- HfWO₅ in C2, no. 5: GGA-PBEsol (remark: doubtful) hole mass (harmonic mean over directions) 3.093 m_e
- PbRu₃O₈ in Cmmm, no. 65: SevenNet-0 (machine-learned potential) lowest optical phonon at the zone centre (negative if imaginary) 75.77 cm⁻¹
- La₂PdNiGa₄ in Amm2, no. 38, +0.5% uniaxial strain along [010]: GGA-PBEsol lattice constant a 4.215 Å, lattice constant b 4.253 Å, lattice constant c 17.84 Å, density 7.495 g/cm³, mean distance to the nearest neighbour 2.630 Å, shortest distance from La to its first shell of neighbours 3.203 Å
- ordered Hf₀.₅Zr₀.₅Ge₀.₅Si₀.₅O₄ in I4̄, no. 82, +2.25% uniaxial strain along [100], other dimensions held: GGA-PBE hole mass (harmonic mean over directions) 1.450 m_e, uniaxial stress, positive in tension 8.522 GPa
- GaIn₂N₂As in P3m1, no. 156: TPSS density of states within about 0.2 eV of the Fermi level 0.087 states/eV per atom
- zinc-blende Si₀.₅Ge₀.₅ in F4̄3m, no. 216: MS2 volume 21.4 Å³/atom
- Cu2CoSn in Fm-3m: GGA-PBEsol formation energy 0.17 eV/atom
- Y₃Cr₃Co₅Sn₄ in P6₃mc, no. 186: GGA-PBE largest spin moment on one atom 2.540 μB
- Ni₂CuSn in Fm3̄m, no. 225: MS2 (remark: doubtful: it includes the strain energy of another functional's geometry) formation energy -0.17 eV/atom
- Mn₅FeGe₂ in Amm2, no. 38: WC density of states within about 0.2 eV of the Fermi level 0.821 states/eV per atom, spin polarisation near the Fermi level 24.52 %, largest spin moment on one atom 1.550 μB
- SnPtS₄ in P3̄m1, no. 164: DFT-LDA (remark: doubtful: it includes the strain energy of another functional's geometry) formation energy -0.51 eV/atom
- ordered Sn₀.₅GeSi₁.₅N₄ in Pm, no. 6: GGA-PBE calculated band gap 2.37 eV
- ordered Ge₀.₂₅Si₀.₇₅ in P4̄m2, no. 115: PET-OMat-S (machine-learned potential) lowest optical phonon at the zone centre (negative if imaginary) 127.4 cm⁻¹
- cubic Mg₂Sn: PET-OMAD-S (machine-learned potential) bulk modulus 45 GPa [experimental value: bulk modulus 41 GPa]
- PbGeSSe in Pmc21, -1.5% biaxial strain in the (010) plane, other dimensions held: GGA-PBEsol hole mass (harmonic mean over directions) 0.952 m_e, energy relative to the unstrained cell 4.042 meV/atom, mean in-plane stress, positive in tension -1.764 GPa
- SrPd₂As₂ in P4/nmm, no. 129: PET-OMat-S (machine-learned potential) formation energy -0.77 eV/atom
- Cd₃HgZn₂Se₆ in P3m1, no. 156, +1.5% biaxial strain in the (0001) plane, other dimensions held: HSE06@PBE calculated band gap 0.88 eV
- ordered ZrGe₀.₅Si₀.₅O₄ in I4̄, no. 82, -1% uniaxial strain along [100]: DFT-LDA volume 9.9 Å³/atom
- LiMnSnO₄ in Pmc2₁, no. 26, spins alternating (001) planes: HSE03 calculated smallest direct gap 2.433 eV, largest spin moment on one atom 3.767 μB
- Fe₃CoB₂ in Fmm2, no. 42, +2.4% uniaxial strain along [010]: GGA-PBE magnetic moment 1.10 μB/atom
- GeHfO3 in Amm2: GGA-PBE (remark: without LO-TO splitting) highest zone-center phonon 607 cm-1
- ZnSnO₃ in R3m, no. 160: rev-vdW-DF2 lattice constant a 3.415 Å, lattice constant c 17.96 Å, density 6.375 g/cm³, mean distance to the nearest neighbour 2.050 Å, shortest distance from O to its first shell of neighbours 2.021 Å, longest distance from O to its first shell of neighbours 2.256 Å
- Li₂AuP in P6₃/mmc, no. 194, +1.2% biaxial strain in the (0001) plane: MACE-MPA-0 (machine-learned potential) (remark: without LO-TO splitting) highest zone-center phonon 391 cm-1
- CuSnO2 in P4mm: DFT-LDA formation energy -1.09 eV/atom
- Mn2SbPb in P-6m2, +1% biaxial strain in the (0001) plane: GGA-PBE density of states within about 0.2 eV of the Fermi level 0.540 states/eV per atom, mean Fermi velocity 4.913 10⁵ m/s, spin polarisation near the Fermi level -7.43 %, largest spin moment on one atom 3.350 μB, energy relative to the unstrained cell 1.164 meV/atom, mean in-plane stress, positive in tension 1.019 GPa
- Ta6WB7 in C2/m: r2SCAN meta-GGA density of states within about 0.4 eV of the Fermi level 0.213 states/eV per atom
- YIn₂AlN₄ in I4/mmm, no. 139: MACE-MPA-0+D3(BJ) (machine-learned potential) lowest optical phonon at the zone centre (negative if imaginary) -328.9 cm⁻¹
- Ge9Si2C5 in Pm: GGA-PBEsol density of states within about 0.4 eV of the Fermi level 0.277 states/eV per atom
- Li5In4 in P-3m1, +2.4% uniaxial strain along [11-20], other dimensions held: PET-OMAD-S (machine-learned potential) energy relative to the unstrained cell 2.443 meV/atom, uniaxial stress, positive in tension 1.685 GPa
- Hg₂Re₂O₇ in Fd3̄m, no. 227: GGA-PBEsol formation energy -1.13 eV/atom
- CdHgPCl in Pmm2, no. 25, +1.2% biaxial strain in the (010) plane: PBEsol+D3 calculated band gap 0.90 eV
- IrBr3, sheet: PET-OMat-S (machine-learned potential) (remark: without LO-TO splitting) highest zone-center phonon 216 cm-1